interstitial H near the interface of h-BN on monolayer MoS2 (3.6 Å into the h-BN from interface 2, bonded to 1 N at charge +1, bonded to 2 B at charge -1) was studied in HSE06+D3(BJ) (remark: one site in one model; one charge is only metastable; includes a wider rearrangement of the stack; not converged with the cell's size; this method missed its lab check), where its transition level above valence band of h-BN (+1/-1) equals 2.96 eV and its transition level below conduction band of h-BN (+1/-1) equals 2.56 eV.